DFT results

| compound | symmetry | system | theory | remark | result | measured |
|---|---|---|---|---|---|---|
| Y₄Co₂Sn₅ intermetallic | C2/m, No. 12 | - | HSE12s | - | DOS near E_F (about ±0.4 eV) 0.422 states/eV per atom | - |
| Fe2Co5Ni | I4/mmm | - | BEEF-vdW | - | DOS near E_F (about ±0.2 eV) 0.961 states/eV per atom; spin polarization near the Fermi level -69.04 %; max. atomic spin moment m_s 2.676 Bohr magnetons; spin-orbit-induced magnetic anisotropy energy (positive for an easy axis) -0.017 meV atom⁻¹; volumetric magnetocrystalline anisotropy K_mc (positive for easy axis, negative for easy plane) -0.238 MJ/m³; M_orb for the most magnetic atomic species 0.054 Bohr magnetons | - |
| Rh₆Pt intermetallic | C2/m, No. 12 | uniaxially strained by +1.6% along [010] | GFN1-xTB (tight binding) | - | energy difference ΔE with respect to the unstrained lattice 2.219 meV atom⁻¹; longitudinal stress in uniaxial tension (+) or compression (−) 2.610 GPa | - |
| CdHg₃Zn₄Te₈ (cadmium mercury zinc telluride) | P3m1, No. 156 | - | Stillinger-Weber (force field) | - | elastic modulus C44 14.65 GPa; Poisson's ratio from the Hill-averaged bulk and shear moduli 0.334; aggregate compressional wave velocity V_P 3.285 km/s; shear sound speed (polycrystalline) 1.642 km/s; θ_D^el 174.7 K | - |
| chalcopyrite ZnGeP2 | I-42d | - | HSE06 | - | a-axis length 5.471 Å; c 10.74 Å; mass per unit volume 4.133 g/cm^3; mean nearest-neighbour (NN) spacing 2.342 Å; shortest Ge–neighbor distance in the first coordination shell 2.330 Å; maximum first-shell Ge–neighbour separation r_max 2.330 Å | a = 5.465, c = 10.771 Å (chalcopyrite), density = 4.17 g/cm³ (chalcopyrite) |
| IrPtAg₃Al₅ intermetallic | P4mm, No. 99 | - | BEEF-vdW | - | V/N 16.1 Å³/atom | - |
| InSeS | C2/m, No. 12 | - | LDA | - | V/N 22.4 Å³/atom | - |
| Sc₃NiCu₂Al₃ intermetallic | P-62m, No. 189 | - | TPSS | - | calculated band gap E_g 0.00 eV | - |
| Y₄In₂O (yttrium indium oxide) | P2₁/m, No. 11 | +2% (001) biaxial strain | vdW-DF2 | - | calculated band gap E_g 0.00 eV | - |
| Al₈GaInAs₄P₆ | Pm, No. 6 | -0.75% (001) biaxial strain | GW (G0W0@PBEsol) | - | calculated minimum vertical band gap 1.829 eV | - |
| Sr2NiCu | P63/mmc | - | WC | - | DOS near E_F (about ±0.2 eV) 0.708 states/eV per atom | - |
| B₇N₄P₃ | I-4m2, No. 119 | uniaxially strained by +2% along [100] | HSE06 | - | calculated minimum vertical band gap 1.466 eV; energy difference ΔE with respect to the unstrained lattice 5.279 meV atom⁻¹; longitudinal stress in uniaxial tension (+) or compression (−) 10.63 GPa | - |
| Y4Ir7Pb6 | Im-3m | +1% uniaxial strain along [001] | r2SCAN | - | DOS near E_F (about ±0.4 eV) 0.379 states/eV per atom; energy difference ΔE with respect to the unstrained lattice 1.248 meV atom⁻¹; longitudinal stress in uniaxial tension (+) or compression (−) 1.895 GPa | - |
| K₂CAs₂ | I4/mmm, No. 139 | - | PBEsol | - | a-axis length 6.559 Å; mass per unit volume 1.986 g/cm^3; mean nearest-neighbour (NN) spacing 2.397 Å | - |
| HgPbBaO₂Cl₂ | Cm, No. 8 | keeping the BaPbHgO₂Br₂ lattice | HLE17 | doubtful | hole effective mass (harmonic mean over directions) 3.121 m_0 | - |
| ordered Cs₀.₇₅Rb₀.₂₅Br | Im-3m, No. 229 | - | LDA | - | electron effective mass 0.32 m_0 | - |
| GeH3BCl5NSi | P21/m | at 1 GPa | r2SCAN+rVV10 | - | electron effective mass 2.34 m_0 | - |
| HfSn₃S₃Se₅ | P3m1, No. 156 | - | v2-sregTM | - | hole effective mass (harmonic mean over directions) 0.648 m_0 | - |
| Ca₃HfZrO₇ (calcium hafnium zirconium oxide) | I4mm, No. 107 | keeping the Ca₃HfTiO₇ lattice | evGW0@r2SCAN | - | calculated minimum vertical band gap 5.776 eV | - |
| NaLiCa₂I₆ (sodium lithium calcium iodide) | R3, No. 146 | - | HSE06+BSE | - | binding energy E_b of the lowest-energy direct exciton 0.569 eV; BSE refractive index at 589 nm 2.136 | - |
| Cd5S4Se | R3m | +0.5% biaxial strain in the (0001) plane | r2SCAN | - | ε_zz (z normal to the (0001) plane) -0.450 % | - |
| NaGaCr2O8 | C2/m | +1.2% biaxial strain in the (100) plane | r2SCAN | - | electron effective mass 2.42 m_0 | - |
| BaPrAlO₄ (barium praseodymium aluminum oxide) | I4mm, No. 107 | - | PBEsol | - | V/N 13.0 Å³/atom | - |
| Sc₂CoAs (scandium cobalt arsenide) | Amm2, No. 38 | - | mBEEF | - | DOS near E_F (about ±0.2 eV) 0.659 states/eV per atom; Fermi-surface average of v_F 2.147 10⁵ m/s | - |
| ZnIrF₆ (zinc iridium fluoride) | R-3, No. 148 | - | HSE06 | - | max. atomic spin moment m_s 0.796 Bohr magnetons | - |
| Pb₂CdSnS₄ (lead cadmium tin sulfide) | R-3m, No. 166 | - | r2SCAN+SOC | doubtful | electron effective mass 0.18 m_0 | - |
| NbPdSi (niobium palladium silicide) | Pnma, No. 62 | +1.2% (010) biaxial strain | optB88-vdW | - | DOS near E_F (about ±0.4 eV) 0.567 states/eV per atom | - |
| ScGeBiTe₄ | - | ultrathin sheet, biaxial strain ε_∥ = +0.75% | HSE06 | - | mean nearest-neighbour (NN) spacing 2.959 Å; vertical height h between the lowest and highest atoms 10.55 Å; shortest Sc–neighbor distance in the first coordination shell 2.856 Å; maximum first-shell Sc–neighbour separation r_max 3.107 Å | - |
| LuZr₈ intermetallic | P6/mmm, No. 191 | - | MACE-MPA-0 (machine-learned potential) | - | incompressibility 92 GPa | - |
| TiMnPtTl intermetallic | F-43m, No. 216 | - | PET-OMat-S (machine-learned potential) | - | E_form -0.06 eV/atom | - |
| KCd2InS4 | I-42m | - | PBEsol | - | V/N 26.8 Å³/atom | - |
| HfPd₂NiGe₂ (hafnium palladium nickel germanide) | P-4m2, No. 115 | - | HSE06 | doubtful: it includes the strain energy of another functional's geometry | E_form -0.38 eV/atom | - |